Computed values

Calculations on an O atom (bonded to 2 Ga and 1 Zn; 3.44 Å from the defect) at interstitial H (charge +1; as a hydroxyl; nearest metals Ga at 2.3 Å, Ga at 2.5 Å, In at 3.2 Å, Ga at 3.4 Å and In at 3.5 Å) in InGaZnO₄ quenched into the amorphous state at 270 K ps⁻¹ with r²SCAN (remark: such values missed their lab check; a learned potential made the glass; includes a lasting rearrangement of the glass) yield an oxygen-17 quadrupolar coupling C_Q of -4.27 MHz and an electric field gradient asymmetry parameter of 0.60. Calculations on an O atom (bonded to 2 In and 2 Zn at 2.04 to 2.27 Å) in non-crystalline In-Zn oxide of metal composition In:Zn = 1:1 (defect-free, quenched sample 4) with HSE06 on r2SCAN geometries (remark: such values missed their lab check; a learned potential made the glass) yield an oxygen-17 quadrupolar coupling C_Q of -1.79 MHz. With LAK on r2SCAN geometries, we obtain for an O atom (neighbours Zn at 1.88 Å (which has 3 O), Zn at 2.09 Å (4 O), In at 2.13 Å (5 O), In at 2.26 Å (6 O); 2.23 Å from the defect) at an O vacancy (charge +2; the missing O was bonded to 1 Ga and 2 Zn; nearest metals Zn at 1.9 Å, Zn at 2.1 Å, Ga at 2.6 Å, Ga at 3.1 Å and Zn at 3.2 Å) in amorphous In-Ga-Zn oxide (In:Ga:Zn = 1:1:2) (remark: such values missed their lab check; a learned potential made the glass) an oxygen-17 quadrupolar coupling C_Q of -2.15 MHz and an electric field gradient asymmetry parameter of 0.58. Calculations on an O atom (bonded to 4 In at 2.10 to 2.34 Å) in amorphous In-Ga-Zn-O (In:Ga:Zn = 3:1:2) (defect-free, quenched sample 7) with r2SCAN with semicore states (remark: such values missed their lab check; a learned potential made the glass) yield an oxygen-17 quadrupolar coupling C_Q of 1.58 MHz. With HSE06 on r2SCAN geometries, we obtain for an O atom (bonded to 2 Ga and 1 Zn; 3.11 Å from the defect) at an O vacancy (charge 0; the missing O was bonded to 3 Ga; nearest metals Ga at 1.4 Å, Ga at 1.6 Å, Ga at 3.3 Å, Zn at 3.3 Å and Zn at 3.3 Å) in amorphous In-Ga-Zn-O (In:Ga:Zn = 1:3:2) (remark: such values missed their lab check; a learned potential made the glass) an oxygen-17 quadrupolar coupling C_Q of 4.15 MHz. Calculations on an O atom (bonded to 2 Ga and 1 Zn at 1.84 to 1.98 Å) in amorphous In-Ga-Zn oxide (In:Ga:Zn = 1:2:1) (defect-free, quenched sample 4) with r²SCAN (remark: such values missed their lab check; a learned potential made the glass) yield an oxygen-17 quadrupolar coupling C_Q of 5.31 MHz and an electric field gradient asymmetry parameter of 0.31. Calculations on an O atom (bonded to 4 In; 3.14 Å from the defect) at an O vacancy (charge 0; the missing O was bonded to 1 In, 1 Ga and 1 Zn; nearest metals In at 1.4 Å, Zn at 1.9 Å, Zn at 2.7 Å, Ga at 3.1 Å and In at 3.4 Å) in amorphous In-Ga-Zn-O (In:Ga:Zn = 4:2:3) with HSE06 on r2SCAN geometries (remark: such values missed their lab check; a learned potential made the glass) yield an oxygen-17 quadrupolar coupling C_Q of 1.80 MHz. Calculations on an O atom (neighbours In at 2.06 Å (which has 5 O), In at 2.10 Å (5 O), In at 2.13 Å (5 O); 2.61 Å from the defect) at an O vacancy (charge 0; the missing O was bonded to 2 In and 2 Ga; nearest metals Ga at 1.5 Å, Ga at 1.7 Å, In at 2.3 Å, In at 2.4 Å and Ga at 3.4 Å) in amorphous In-Ga-Zn oxide (In:Ga:Zn = 4:1:1) with r²SCAN (remark: such values missed their lab check; a learned potential made the glass; the structure isn't a minimum in HSE06) yield an oxygen-17 quadrupolar coupling C_Q of 4.52 MHz and an electric field gradient asymmetry parameter of 0.23. With HSE06 on r2SCAN geometries, we obtain for an O atom (bonded to 3 In at 2.02 to 2.32 Å) in amorphous In-Ga-Zn-O (In:Ga:Zn = 2:2:1) (defect-free, quenched sample 3) (remark: such values missed their lab check; a learned potential made the glass) an oxygen-17 quadrupolar coupling C_Q of 4.72 MHz. With r²SCAN, we obtain for an O atom (bonded to 3 In; 3.04 Å from the defect) at an O vacancy holding two H (charge +2; as one H on metal and a hydroxyl; the missing O was bonded to 3 In and 1 Zn; nearest metals In at 1.9 Å, In at 2.3 Å, Zn at 2.6 Å, In at 2.8 Å and In at 3.4 Å) in amorphous In-Ga-Zn-O (In:Ga:Zn = 10:1:1) (remark: such values missed their lab check; a learned potential made the glass) an oxygen-17 quadrupolar coupling C_Q of 3.76 MHz and an electric field gradient asymmetry parameter of 0.56. Calculations on an O atom (bonded to 1 In and 2 Ga; 3.47 Å from the defect) at an O vacancy holding one H (charge -1; as H on metal; the missing O was bonded to 1 In, 1 Ga and 1 Zn; nearest metals In at 2.2 Å, In at 2.6 Å, Ga at 3.3 Å, Zn at 3.6 Å and Ga at 3.8 Å) in amorphous In-Ga-Zn-O (In:Ga:Zn = 2:1:1) with LAK on r2SCAN geometries (remark: such values missed their lab check; a learned potential made the glass; it may ionize in a larger cell; metals trap two of the electrons, and in HSE06 such forms are almost never as stable as charge +1; includes a lasting rearrangement of the glass) yield an oxygen-17 quadrupolar coupling C_Q of 5.50 MHz. Calculations on an O atom (bonded to 1 Ga and 2 Zn; 2.81 Å from the defect) at interstitial H (charge -1; as H on metal; nearest metals Zn at 1.7 Å, Zn at 1.7 Å, Zn at 2.6 Å, Ga at 2.6 Å and Zn at 3.4 Å) in non-crystalline Ga-Zn oxide of metal composition Ga:Zn = 1:2 with LAK on r2SCAN geometries (remark: such values missed their lab check; a learned potential made the glass; usually not the lowest form at this charge; the sign means little, as η is near 1) yield an oxygen-17 quadrupolar coupling C_Q of -3.18 MHz.